{"formula": "Cu2CdSnS3Se", "sg": "Cm", "case": "neutral S-on-Se antisite defect, 32-atom supercell, referenced to the pure elements", "xc": "HSE06", "remark": "doubtful: it includes the strain energy of another functional's geometry", "formation enthalpy [eV]": -0.07}
{"formula": "Ca3CoRhO6", "sg": "R-3c", "case": "neutral Ca-on-Co antisite defect, 44-atom supercell, referenced to the pure elements", "xc": "HSE06", "remark": "doubtful: it includes the strain energy of another functional's geometry", "formation enthalpy [eV]": -2.35}
{"formula": "CaY2Cu6", "sg": "P6/mmm", "case": "neutral Cu interstitial, 27-atom cell, from the pure elements", "xc": "PET-MAD-S 1.6 (machine-learned potential)", "formation enthalpy [eV]": 0.57}
{"formula": "Li3HTeO4", "sg": "P21/m", "case": "neutral O vacancy (next to 1 H), 36-atom cell, from the pure elements", "xc": "mBEEF", "remark": "doubtful: it includes the strain energy of another functional's geometry", "formation enthalpy [eV]": 4.24}
{"formula": "Nb2Se9", "sg": "C2/c", "case": "neutral Se vacancy defect (site 5 of 5), Se-rich case, periodic cell with 44 atoms", "xc": "rVV10", "formation enthalpy [eV]": 0.84}
{"formula": "LiRuF6", "sg": "P312", "case": "neutral H at an interstitial site, 24-atom supercell, referenced to the pure elements", "xc": "r2SCAN", "formation enthalpy [eV]": -0.57}
{"formula": "cadmium(II) oxide", "sg": "P63mc", "case": "neutral O vacancy defect (site 2 of 2), O-rich case, periodic cell with 32 atoms", "xc": "HSE06", "remark": "doubtful: it includes the strain energy of another functional's geometry", "formation enthalpy [eV]": 2.52}
{"formula": "Ti2WAl", "sg": "Fm-3m", "case": "neutral Al-on-W antisite defect, 32-atom supercell, referenced to the pure elements", "xc": "r2SCAN+SOC", "remark": "doubtful", "formation enthalpy [eV]": -1.21}
{"formula": "Sc4C2SbTe", "sg": "P-6m2", "case": "neutral Te-on-Sc antisite defect (site 1 of 2), 32-atom supercell, referenced to the pure elements", "xc": "MACE-MPA-0 (machine-learned potential)", "formation enthalpy [eV]": 3.32}
{"formula": "BaAg6In6", "sg": "C2/m", "case": "neutral In vacancy defect (site 2 of 3), 26-atom supercell, referenced to the pure elements", "xc": "HSE06", "remark": "doubtful: it includes the strain energy of another functional's geometry", "formation enthalpy [eV]": 1.25}
{"formula": "K2P3", "sg": "Fddd", "case": "neutral K vacancy defect (10-fold site), K-rich case, periodic cell with 40 atoms", "xc": "LDA", "remark": "doubtful: it includes the strain energy of another functional's geometry", "formation enthalpy [eV]": 2.36}
{"formula": "Ca2CdAs2", "sg": "Cmc21", "case": "neutral Ca vacancy defect (5-fold site), 30-atom supercell, referenced to the pure elements", "xc": "PBEsol", "remark": "doubtful", "formation enthalpy [eV]": 4.13}
{"formula": "TaWMoSi6", "sg": "I4mm", "case": "neutral Si vacancy defect (next to 4 Mo, 5 Si and 1 W), 36-atom supercell, referenced to the pure elements", "xc": "PBEsol", "remark": "doubtful", "formation enthalpy [eV]": 3.24}
{"formula": "Sr5Si2Bi", "sg": "I4/mcm", "case": "neutral Bi vacancy defect, 32-atom supercell, referenced to the pure elements", "xc": "LDA", "remark": "doubtful: it includes the strain energy of another functional's geometry", "formation enthalpy [eV]": 3.93}
{"formula": "Ba2IrO6", "sg": "P63mc", "case": "neutral Ir vacancy defect, 54-atom supercell, referenced to the pure elements", "xc": "OFR2", "remark": "doubtful: it includes the strain energy of another functional's geometry", "formation enthalpy [eV]": 9.18}
{"formula": "Bi2InSb3Te9", "sg": "P3m1", "case": "neutral F interstitial, 45-atom cell, from the pure elements", "xc": "LDA", "remark": "doubtful: it includes the strain energy of another functional's geometry", "formation enthalpy [eV]": -2.62}
{"formula": "ordered YSc0.75In0.25N2", "sg": "R3m", "case": "neutral N vacancy defect (site 5 of 8), 48-atom supercell, referenced to the pure elements", "xc": "PBEsol", "formation enthalpy [eV]": 3.29}
{"formula": "Sr2Zn3O5", "sg": "Immm", "case": "neutral O vacancy defect (site 2 of 3), 50-atom supercell, referenced to the pure elements", "xc": "PBEsol", "formation enthalpy [eV]": 4.02}
{"formula": "plutonium(III) iodide", "sg": "Cmcm", "case": "neutral Pu vacancy defect, Pu-rich case, periodic cell with 24 atoms", "xc": "BEEF-vdW", "remark": "doubtful: it includes the strain energy of another functional's geometry", "formation enthalpy [eV]": 5.56}
{"formula": "TaCuGe2", "sg": "P4/nmm", "case": "neutral B at an interstitial site, 32-atom supercell, referenced to the pure elements", "xc": "MACE-MPA-0 (machine-learned potential)", "formation enthalpy [eV]": 1.99}
{"formula": "BaCaCuAl", "sg": "R3m", "case": "neutral Al vacancy, 28-atom cell, from the pure elements", "xc": "rev-vdW-DF2", "remark": "doubtful: it includes the strain energy of another functional's geometry", "formation enthalpy [eV]": 1.09}
{"formula": "GaAl2AsSb2", "sg": "Cm", "case": "neutral Sb-on-Al antisite defect (next to 1 As and 3 Sb), 36-atom supercell, referenced to the pure elements", "xc": "HSE06", "remark": "doubtful: it includes the strain energy of another functional's geometry", "formation enthalpy [eV]": 2.45}
{"formula": "Ru3Pt2", "sg": "I4/mmm", "case": "neutral Ru-on-Pt antisite defect, Pt-rich case, periodic cell with 25 atoms", "xc": "SevenNet-0 (machine-learned potential)", "formation enthalpy [eV]": -0.72}
{"formula": "InAl3As2Sb2", "sg": "Cmm2", "case": "neutral Sb-on-In antisite, 32-atom cell, from the pure elements", "xc": "r2SCAN+D3(BJ)", "formation enthalpy [eV]": 1.87}
{"formula": "Mo6IrPt", "sg": "Pm-3", "case": "neutral Ir vacancy defect, 32-atom supercell, referenced to the pure elements", "xc": "r2SCAN", "formation enthalpy [eV]": 3.17}
{"formula": "Cs2SnHgBr6", "sg": "R-3", "case": "neutral interstitial Br, 30-atom supercell, referenced to the pure elements", "xc": "SOGGA", "remark": "doubtful: it includes the strain energy of another functional's geometry", "formation enthalpy [eV]": -0.05}
{"formula": "Mg3AgCu2", "sg": "P4/mmm", "case": "neutral C at an interstitial site, 24-atom supercell, referenced to the pure elements", "xc": "LDA", "remark": "doubtful: it includes the strain energy of another functional's geometry", "formation enthalpy [eV]": 2.04}
{"formula": "ordered In0.75Al0.25Sb", "sg": "P3m1", "case": "neutral In-on-Al antisite defect, 32-atom supercell, referenced to the pure elements", "xc": "r2SCAN", "formation enthalpy [eV]": -0.06}
{"formula": "Ca2Au3Sn2", "sg": "C2/m", "case": "neutral Ca-on-Au antisite defect (3-fold site), 42-atom supercell, referenced to the pure elements", "xc": "SevenNet-l3i5 (machine-learned potential)", "formation enthalpy [eV]": 0.22}
{"formula": "CsTe2O6", "sg": "Fd-3m", "case": "neutral N interstitial, 36-atom cell, from the pure elements", "xc": "rMS-RPBEl", "remark": "doubtful: it includes the strain energy of another functional's geometry", "formation enthalpy [eV]": 3.59}
{"formula": "Pd6CuIn5", "sg": "C2/m", "case": "neutral In vacancy defect (site 2 of 3), 24-atom supercell, referenced to the pure elements", "xc": "r2SCAN", "remark": "doubtful", "formation enthalpy [eV]": 1.66}
{"formula": "Ba2Mg4Sn3Ge", "sg": "P-4m2", "case": "neutral Sn vacancy (5-fold site), 30-atom cell, from the pure elements", "xc": "r2SCAN+rVV10", "remark": "doubtful: it includes the strain energy of another functional's geometry", "formation enthalpy [eV]": 2.11}